Relaxed structures from a DFT study of an O vacancy holding one H in amorphous In-Ga-Zn oxide (In:Ga:Zn = 1:2:1)

They can include metastable forms and reference structures, such as a clean host or a free molecule. Learned potentials proposed many of the starting structures, and made any amorphous part.

A periodic cell (Ga36HIn18O98Zn18, charge +1), relaxed in r2SCAN:
171
Lattice="12.9681 0 0 0 12.9681 0 0 0 12.9681" pbc="T T T"
O 0.05 1.526 0.009
In 8.486 12.781 0.02
Ga 11.443 8.448 0.188
Ga 5.77 10.773 0.186
Ga 1.172 6.273 0.271
O 2.633 7.563 0.347
O 11.605 10.311 0.339
O 12.696 4.965 0.475
O 5.172 5.199 0.617
O 6.83 9.288 0.727
Ga 8.618 9.793 0.727
O 9.707 8.252 0.757
In 11.111 1.465 0.88
Zn 2.593 3.601 0.903
O 12.963 7.691 0.893
Ga 1.47 1.13 1.202
O 7.616 3.603 1.173
Ga 9.162 6.502 1.183
O 7.105 11.841 1.165
O 4.585 11.9 1.223
O 3.321 1.842 1.254
O 1.799 10.234 1.395
O 9.085 1.147 1.523
O 2.201 5.321 1.517
Zn 3.777 6.45 1.488
Ga 6.531 4.98 1.844
O 7.463 6.548 1.827
O 11.668 12.721 2.049
Ga 12.78 4.127 2.104
Ga 0.846 8.856 2.064
Ga 11.247 10.97 2.118
O 1.045 2.719 2.24
O 11.238 3.088 2.22
Zn 6.352 8.141 2.244
O 10.416 5.829 2.288
O 9.404 10.638 2.254
Ga 7.879 2.192 2.384
O 6.239 1.429 2.482
Ga 5.964 12.562 2.454
In 2.913 11.581 2.594
O 1.286 12.857 2.571
O 4.594 7.555 2.826
O 12.154 9.485 2.835
Zn 4.383 1.889 2.871
O 1.713 7.934 3.393
O 4.232 0.042 3.595
Ga 12.674 0.177 3.646
O 6.183 4.675 3.616
O 3.585 3.344 3.806
O 0.333 4.717 3.834
Ga 10.528 2.769 3.898
O 8.672 2.946 3.858
O 7.223 8.735 3.87
Ga 3.452 8.427 3.956
O 6.619 11.729 3.968
Ga 10.52 5.911 4.056
O 3.569 10.289 4.086
In 8.312 10.571 4.107
In 1.624 3.017 4.262
Zn 0.725 6.567 4.273
O 11.235 1.202 4.403
Ga 11.511 8.969 4.482
O 11.999 11.626 4.526
O 11.772 7.127 4.648
O 0.946 1.121 4.841
Ga 4.78 4.242 4.796
O 10.867 4.281 4.943
O 9.811 9.331 5.016
O 9.027 6.349 5.066
In 7.657 4.198 5.196
Ga 7.568 7.568 5.187
In 5.093 12.27 5.303
O 5.906 3.086 5.725
Zn 10.54 12.855 5.722
O 3.352 8.254 5.818
O 12.606 9.258 5.973
O 4.083 5.317 6.117
O 6.862 6.072 6.11
Zn 3.042 10.141 6.071
Ga 12.76 11.064 6.118
O 8.847 11.495 6.097
Ga 1.785 0.264 6.17
In 12.551 4.455 6.24
O 1.591 11.384 6.21
O 1.508 3.61 6.302
O 0.84 6.33 6.261
O 9.33 1.253 6.528
O 3.534 0.388 6.701
Zn 2.731 6.697 6.711
O 7.618 8.71 6.68
O 6.172 0.238 6.811
Ga 9.194 9.731 6.826
O 4.88 10.701 6.851
O 8.755 4.086 7.001
In 12.321 7.535 7.101
In 9.267 6.193 7.216
O 11.679 12.038 7.188
O 11.788 2.748 7.311
Ga 5.471 5.742 7.296
Ga 9.953 2.684 7.388
O 10.248 8.105 7.541
Zn 5.891 9.093 7.495
In 5.487 2.251 7.582
O 11.36 5.631 7.593
In 8.152 0.014 7.668
O 1.172 0.861 7.822
Ga 2.27 4.031 7.922
O 5.241 7.335 8.147
Ga 5.247 12.051 8.131
O 5.92 4.332 8.336
O 3.528 2.776 8.478
O 2.659 5.752 8.479
Ga 2.888 0.939 8.578
Ga 12.961 2.061 8.578
O 9.269 10.312 8.626
Zn 10.782 11.708 8.782
O 7.16 1.884 8.855
O 6.905 11.943 9.039
O 4.684 0.584 9.074
O 0.889 3.612 9.092
O 12.792 8.13 9.082
O 9.764 3.068 9.247
In 7.738 3.922 9.204
H 3.924 11.198 9.211
Zn 10.739 4.772 9.297
O 8.928 5.773 9.285
O 9.532 0.036 9.357
In 10.323 8.669 9.598
O 6.034 9.413 9.575
Ga 5.471 7.71 9.948
O 12.313 1.489 10.199
O 11.46 10.447 10.204
O 2.204 1.063 10.304
Ga 2.937 6.014 10.28
In 7.808 10.41 10.308
Zn 12.719 6.641 10.401
In 6.401 0.694 10.489
O 3.704 7.669 10.548
Ga 0.021 9.387 10.482
Zn 4.747 10.711 10.472
In 10.215 1.512 10.627
O 8.65 8.483 10.703
In 3.503 2.688 10.82
O 4.151 4.732 10.85
O 11.877 4.962 10.76
Zn 0.568 3.971 11.056
Zn 8.368 6.62 11.075
O 6.391 6.666 11.101
O 7.137 4.038 11.286
O 1.379 6.068 11.298
Ga 0.721 0.708 11.403
O 11.733 8.115 11.36
O 1.558 9.614 11.35
O 6.28 11.623 11.506
O 0.064 11.939 11.512
O 8.02 1.396 11.691
O 4.995 1.589 11.737
Ga 5.685 5.115 11.794
Ga 11.277 11.447 11.862
Ga 3.038 8.682 11.989
O 1.984 3.274 12.056
O 10.497 0.096 12.243
O 4.338 9.94 12.174
O 9.026 10.844 12.165
O 10.121 2.939 12.312
Ga 8.261 3.158 12.459
Zn 10.99 4.727 12.531
O 9.286 5.674 12.51
Zn 1.38 11.137 12.709
O 2.167 12.911 12.793
Zn 4.027 0.478 12.943

A periodic cell (Ga36HIn18O98Zn18, charge +1), relaxed in HSE06:
171
Lattice="12.9681 0 0 0 12.9681 0 0 0 12.9681" pbc="T T T"
O 0.04 1.504 0.024
In 8.489 12.772 0.019
Ga 11.428 8.465 0.158
Ga 5.757 10.777 0.183
Ga 1.165 6.278 0.274
O 2.626 7.56 0.326
O 11.579 10.325 0.326
O 12.686 4.978 0.49
O 5.188 5.203 0.603
Ga 8.596 9.799 0.73
O 9.703 8.268 0.754
O 6.81 9.303 0.757
In 11.106 1.455 0.886
Zn 2.579 3.59 0.89
O 12.952 7.717 0.863
O 7.088 11.859 1.147
Ga 1.47 1.125 1.209
O 7.604 3.581 1.167
Ga 9.155 6.519 1.188
O 4.58 11.898 1.232
O 3.322 1.84 1.274
O 1.787 10.244 1.393
O 9.079 1.153 1.504
O 2.207 5.319 1.493
Zn 3.78 6.452 1.463
Ga 6.535 4.969 1.837
O 7.455 6.541 1.826
Ga 12.786 4.117 2.101
Ga 0.823 8.871 2.053
Ga 11.224 10.973 2.107
O 11.653 12.721 2.065
O 1.05 2.715 2.241
O 11.244 3.08 2.216
O 10.369 5.831 2.317
Zn 6.346 8.134 2.271
O 9.387 10.639 2.261
Ga 7.881 2.187 2.393
O 6.251 1.412 2.521
Ga 5.968 12.551 2.461
In 2.91 11.574 2.597
O 1.286 12.846 2.567
O 4.575 7.553 2.822
O 12.142 9.507 2.837
Zn 4.382 1.868 2.892
O 1.687 7.93 3.367
O 4.243 0.013 3.61
O 6.18 4.623 3.599
Ga 12.681 0.175 3.652
O 0.345 4.71 3.82
Ga 10.54 2.781 3.898
O 8.683 2.95 3.862
O 3.581 3.307 3.852
Ga 3.419 8.416 3.94
O 7.246 8.723 3.887
O 6.628 11.713 3.968
Ga 10.513 5.922 4.075
O 3.533 10.27 4.067
In 8.313 10.557 4.122
In 1.616 3.019 4.267
Zn 0.704 6.567 4.269
O 11.259 1.223 4.411
Ga 11.511 8.978 4.487
O 12.008 11.642 4.546
O 11.767 7.143 4.63
O 0.98 1.112 4.831
Ga 4.783 4.234 4.799
O 10.89 4.292 4.942
O 9.822 9.354 5.038
O 9.056 6.376 5.129
In 7.646 4.176 5.206
Ga 7.576 7.558 5.207
In 5.131 12.286 5.308
O 5.906 3.087 5.742
Zn 10.56 12.87 5.734
O 3.322 8.245 5.798
O 6.816 6.051 6.029
O 12.597 9.261 5.98
O 4.075 5.301 6.119
Zn 3.055 10.142 6.056
Ga 12.764 11.063 6.127
O 8.827 11.487 6.114
Ga 1.793 0.252 6.173
O 1.59 11.379 6.227
O 1.489 3.625 6.302
In 12.546 4.465 6.259
O 0.819 6.337 6.261
O 9.331 1.247 6.543
O 3.535 0.362 6.718
Zn 2.721 6.686 6.704
O 7.633 8.69 6.699
O 6.177 0.255 6.818
Ga 9.192 9.733 6.841
O 4.898 10.715 6.832
O 8.77 4.093 6.989
In 12.34 7.555 7.125
In 9.321 6.188 7.237
O 11.681 12.029 7.195
O 11.779 2.769 7.34
Ga 5.478 5.74 7.271
Ga 9.946 2.681 7.398
Zn 5.903 9.104 7.497
In 5.496 2.265 7.597
O 11.384 5.645 7.614
O 10.274 8.115 7.588
In 8.151 0.009 7.671
O 1.178 0.878 7.81
Ga 2.274 4.025 7.915
O 5.259 7.33 8.127
Ga 5.242 12.064 8.123
O 5.943 4.345 8.321
O 3.536 2.775 8.466
O 2.66 5.741 8.479
Ga 2.894 0.942 8.566
Ga -0.001 2.062 8.582
O 9.26 10.322 8.641
Zn 10.775 11.717 8.785
O 7.147 1.895 8.87
O 6.901 11.948 9.039
O 4.686 0.589 9.076
O 0.903 3.605 9.091
O 12.872 8.129 9.079
In 7.737 3.925 9.212
H 3.93 11.202 9.18
O 9.541 0.065 9.34
O 9.75 3.064 9.252
Zn 10.738 4.756 9.309
O 8.928 5.762 9.277
In 10.307 8.706 9.622
O 6.027 9.405 9.572
Ga 5.471 7.697 9.926
O 12.317 1.496 10.203
O 11.478 10.461 10.203
O 2.205 1.067 10.286
Ga 2.942 6.001 10.276
In 7.783 10.41 10.316
Zn 12.734 6.649 10.402
In 6.39 0.69 10.488
O 3.711 7.653 10.541
Ga 0.038 9.393 10.453
Zn 4.739 10.706 10.466
In 10.224 1.512 10.626
O 8.634 8.491 10.696
In 3.498 2.676 10.813
O 11.88 4.974 10.763
O 4.146 4.714 10.851
Zn 0.577 3.982 11.045
O 6.386 6.645 11.07
Zn 8.364 6.622 11.068
O 7.148 4.033 11.29
O 1.387 6.053 11.298
O 11.725 8.134 11.327
O 1.566 9.616 11.332
Ga 0.739 0.725 11.409
O 6.253 11.621 11.497
O 0.1 11.95 11.495
O 8.005 1.369 11.694
O 4.986 1.59 11.723
Ga 5.687 5.104 11.783
Ga 11.333 11.474 11.855
O 1.976 3.243 12.045
Ga 3.038 8.673 11.971
O 10.497 0.086 12.235
O 4.319 9.944 12.171
O 8.968 10.843 12.168
O 10.105 2.928 12.303
Ga 8.245 3.116 12.46
Zn 10.98 4.723 12.527
O 9.304 5.713 12.514
Zn 1.428 11.144 12.688
O 2.174 12.934 12.785
Zn 4.036 0.494 12.963
